Simulation summary

K5ScO4 (space group Pmmn) was studied in r²SCAN+rVV10, where its bulk modulus equals 41 GPa.
Within RPA on RPBE's orbitals, for r²SCAN's lowest face, rock-salt GaN (space group Fm-3m) is found to have a surface energy by the RPA of 1.22 J/m².